Si, complex of a substitutional Te atom and a substitutional C atom (TeSi–CSi), M_tot = 1 μ_B at q = +1, M_tot = 0 μ_B at q = 0 by HSE (remark: from an extrapolated curve; such barriers missed their lab check, and real ones can be far lower) => classical thermal barrier for electron capture from the 1D configuration-coordinate model, starting charge state +1 0.72 eV
monoclinic HfO2, complex of a Sn-for-Hf substitution and a C-for-O substitution (SnHf–CO), oxygen site having 3 hafnium neighbours, mean distance 2.08 Å, excess of spin-up over spin-down worth 1 μB at charge +1 and 2 μB at charge 0 by DD-r2SCAN (remark: one charge is never the lowest (negative U); the spin is unsure; one vibration describes it poorly; from an extrapolated curve; such barriers missed their lab check, and real ones can be far lower) => classical thermal barrier for electron capture from the 1D configuration-coordinate model, starting charge state +1 0.28 eV, E_b (Marcus), electron capture, q = +1 0.00 eV
gallium nitride (GaN), complex of a S-for-N substitution and a Mn-for-Ga substitution (SN–MnGa), M_tot = 3 μ_B at q = +2, M_tot = 4 μ_B at q = +1 by DD-r2SCAN (remark: the pair isn't bound at some charges; such barriers missed their lab check, and real ones can be far lower) => classical hole capture barrier at charge +1 from the configuration coordinate diagram 0.00 eV, ΔE_b for h⁺ capture (Marcus), initial charge state +1 0.00 eV
hafnon (HfSiO4), Sn-for-Hf substitution (SnHf), M_tot = 0 μ_B at q = 0, M_tot = 1 μ_B at q = -1 by DD-r2SCAN (remark: one charge is never the lowest (negative U); such barriers missed their lab check, and real ones can be far lower) => classical thermal barrier for electron capture from the 1D configuration-coordinate model, starting charge state 0 0.17 eV, E_b (Marcus), electron capture, q = 0 0.16 eV
wurtzite ZnO (#186), substitutional Tc impurity at the Zn site, net spin 2 μB at charge +3 and 1 μB at charge +2 by HSE (remark: the spin is unsure; from an extrapolated curve; such barriers missed their lab check, and real ones can be far lower) => classical thermal barrier for electron capture from the 1D configuration-coordinate model, starting charge state +3 0.04 eV
beta-Ga2O3 (C2/m), As-for-Ga substitution (AsGa), 6-fold O-coordinated Ga site, mean distance 2.00 Å, total magnetic moment 1 μB for q = +1 and 0 μB for q = 0, metastable configuration for q = +1 by HSE (remark: one charge is never the lowest (negative U); the host also self-traps holes; such barriers missed their lab check, and real ones can be far lower) => classical hole capture barrier at charge 0 from the configuration coordinate diagram 0.49 eV, ΔE_b for h⁺ capture (Marcus), initial charge state 0 0.38 eV
fluorite CaF2, F vacancy (VF), M_tot = 0 μ_B at q = +1, M_tot = 1 μ_B at q = 0 by DD-r2SCAN (remark: from an extrapolated curve; such barriers missed their lab check, and real ones can be far lower) => classical thermal barrier for electron capture from the 1D configuration-coordinate model, starting charge state +1 0.08 eV
alpha-BeO, B-for-Be substitution (BBe), M_tot = 0 μ_B at q = +1, M_tot = 1 μ_B at q = 0 by HISS (remark: one charge is never the lowest (negative U); one vibration describes it poorly; from an extrapolated curve; such barriers missed their lab check, and real ones can be far lower) => classical thermal barrier for electron capture from the 1D configuration-coordinate model, starting charge state +1 0.40 eV, E_b (Marcus), electron capture, q = +1 0.24 eV, ΔE_b for h⁺ capture (Marcus), initial charge state 0 1.50 eV